formula  space group  method  remark  calculated band gap [eV]
erbium actinium scandium oxide ErAc2ScO6  P21/c  r2SCAN  4f levels left out  4.96